Simulation summary

Q: What does hybrid DFT (HSE06) give for AuMgFrS$_{2}$ (space group Cmme, orthorhombic)?
A: The calculated minimum direct band gap is 2.92 eV, the bandgap calculated with spin–orbit coupling (SOC) is 2.73 eV and the calculated lowest direct energy gap with spin–orbit effects is 2.73 eV.

Task: estimate the GW (G₀W₀@r²SCAN) result for FeB$_{2}$O$_{4}$ (space group P-1, triclinic).
Answer: calculated minimum direct band gap 3.11 eV, bandgap calculated with spin–orbit coupling (SOC) 3.10 eV, quasiparticle weight at the valence band maximum 0.65 and QP weight at the CBM 0.65

Q: What does hybrid DFT (HSE06) give for CoKS$_{2}$ (space group P-3m1, trigonal)?
A: The calculated minimum direct band gap is 2.77 eV and the bandgap calculated with spin–orbit coupling (SOC) is 2.17 eV.

Q: What does hybrid DFT (HSE06) give for TiCeSbO$_{6}$ (space group P312, trigonal)?
A: The calculated minimum direct band gap is 2.49 eV.

Q: What does hybrid DFT (HSE06) give for Na5LaW4O16 (space group I41/a)?
A: The calculated minimum direct band gap is 6.37 eV, the bandgap calculated with spin–orbit coupling (SOC) is 6.33 eV and the calculated lowest direct energy gap with spin–orbit effects is 6.33 eV.

Task: estimate the hybrid DFT (HSE06) result for U$_{4}$Ba$_{3}$O$_{12}$ (space group C2/m, monoclinic).
Answer: calculated minimum direct band gap 2.33 eV

Task: estimate the hybrid DFT (HSE06) result for LaRb$_{3}$O$_{3}$ (space group Imma, orthorhombic).
Answer: calculated minimum direct band gap 2.51 eV and bandgap calculated with spin–orbit coupling (SOC) 2.46 eV

Task: estimate the hybrid DFT (HSE06) result for CoRb$_{5}$O$_{2}$Se (space group P4/mmm, tetragonal).
Answer: calculated minimum direct band gap 2.17 eV

Q: What does hybrid DFT (HSE06) give for Sr$_{4}$F$_{9}$ (space group I4/mmm, tetragonal)?
A: The calculated minimum direct band gap is 1.68 eV.

Task: estimate the hybrid DFT (HSE06) result for Ti2I3Cl3 (space group Pm).
Answer: calculated minimum direct band gap 2.33 eV and bandgap calculated with spin–orbit coupling (SOC) 2.26 eV

Q: What does hybrid DFT (HSE06) give for Cd$_{2}$Br$_{3}$Cl (space group Pm, monoclinic)?
A: The calculated minimum direct band gap is 4.12 eV, the bandgap calculated with spin–orbit coupling (SOC) is 3.96 eV and the calculated lowest direct energy gap with spin–orbit effects is 3.97 eV.

Task: estimate the r²SCAN+rVV10 result for C$_{28}$H$_{24}$CoN$_{4}$O$_{10}$ (space group P-1, triclinic).
Answer: calculated minimum direct band gap 1.14 eV

Task: estimate the hybrid DFT (HSE06) result for TlSeO4 (space group R32).
Answer: calculated minimum direct band gap 3.78 eV, bandgap calculated with spin–orbit coupling (SOC) 2.94 eV and calculated lowest direct energy gap with spin–orbit effects 3.78 eV

Q: What does hybrid DFT (HSE06) give for CuPb$_{2}$O$_{2}$BrCl (space group Cm, monoclinic)?
A: The calculated minimum direct band gap is 2.27 eV and the bandgap calculated with spin–orbit coupling (SOC) is 2.09 eV.

Q: What does hybrid DFT (HSE06) give for VTiO$_{3}$ (space group P1, triclinic)?
A: The calculated minimum direct band gap is 1.18 eV.

Task: estimate the hybrid DFT (HSE06) result for KHf$_{2}$As$_{3}$O$_{12}$ (space group R-3c, rhombohedral).
Answer: calculated minimum direct band gap 6.28 eV, bandgap calculated with spin–orbit coupling (SOC) 6.28 eV and calculated lowest direct energy gap with spin–orbit effects 6.28 eV